ReAg₂Cl₆ (R3̄, no. 148), 2D form, 2L by HSE06@PBE → electron affinity 4.76 eV